Calculated properties

[r²SCAN] InGaZnO4 in the amorphous phase, O atom (bonded to 2 In and 1 Ga; 2.57 Å from the defect) at interstitial H (charge -1; as H on metal; nearest metals Ga at 1.8 Å, In at 1.9 Å, Ga at 2.7 Å, Zn at 3.0 Å and In at 3.1 Å) (remark: such values missed their lab check; a learned potential made the glass; usually not the lowest form at this charge): quadrupole coupling C_Q of ¹⁷O = 5.77 MHz, field-gradient asymmetry η = 0.28